DFT results

initially bare cubic TaN(100), then modified (added Cl: 2.6 per nm²), recoil ejection of Cl from the surface, kick along the outward normal to the Cl atom, which has 1 Cl-Ta bond to the surface and is outermost, 0.77 nm² cell at 0 K | r²SCAN molecular dynamics (remark: not checked against measurements; the fragment may still share charge with the slab where its flight was stopped) | outward kinetic energy of escaped chlorine (estimated, 4.657 eV recoil) 0.14 eV
diamond (carbon), substitutional B dopant adjacent to a substitutional Sn dopant, charge 0, spin 1/2, about C3v symmetry, nucleus: C with 4 C at 1.52 to 1.54 Å, 3.62 Å from the atom with the most spin, mean of 3 alike | r²SCAN on HSE06 geometries | spin density integrated over the atom's Voronoi cell 0.017 electrons